{"formula": "Y2Ir4CuGa3", "sg": "P-4m2", "xc": "r2SCAN", "maximum ρλ over the transport axes [×10⁻¹⁶ Ω m²]": 43.4}
{"formula": "Ag4Au3", "sg": "Immm, no. 71", "xc": "r2SCAN", "maximum ρλ over the transport axes [×10⁻¹⁶ Ω m²]": 11.6}